DFT results

[HSE06] AgIn₃Sb₂Te₂ [Cm, no. 8]: calculated band gap = 0.1 eV
[DD-r2SCANH with spin-orbit coupling] NaBaAsO₄ [P3m1, no. 156]: calculated band gap = 7.6 eV
[GW (G0W0 from HSE06)] Cs₂NbOBr₅ [I4mm, no. 107], start: HSE06: calculated band gap = 4.0 eV
[HSE06] Fr4Sn2S5 [P-1]: calculated band gap = 3.0 eV
[r2SCANh] CsAuO₂ [C2/c, no. 15]: calculated band gap = 3.0 eV
[r2SCAN+U] CaAg₂MnCl₆ [P2₁/m, no. 11]: calculated band gap = 3.0 eV
[HSE06] Ba5H8Cl2 [R3m]: calculated band gap = 1.5 eV
[r²SCAN] Cu2BeO3 [I-4m2]: calculated band gap = 0.6 eV
[HSE06] LiMg₂Tl [Fm3̄m, no. 225]: calculated band gap = 0.0 eV
[r2SCAN+rVV10] La4Cu2O4Se3 [Amm2]: calculated band gap = 1.8 eV
[r²SCAN] CaYRu2O6 [Amm2]: calculated band gap = 0.0 eV
[HSE06] NaScAs₂O₇ [C2, no. 5]: calculated band gap = 5.9 eV
[GGA-PBE] LaIrB [P2₁3, no. 198]: calculated band gap = 0.0 eV
[r2SCAN+U+rVV10] FeTiI₄ [P3̄m1, no. 164]: calculated band gap = 1.2 eV
[r²SCAN] Cs₂TlLuF₆ [P2₁/c, no. 14]: calculated band gap = 5.4 eV
[PBE+D3] (S₂Cl₂)(POCl₃) [P1, no. 1]: calculated band gap = 2.8 eV